First-principles data

[PET-MAD-S 1.6 (machine-learned potential)] LaAg2Al2 (I4/mmm) (remark: doubtful: it relaxed to a cell whose proportions differ from the given one's by over 8%): average volume per atom = 21.2 Å3/atom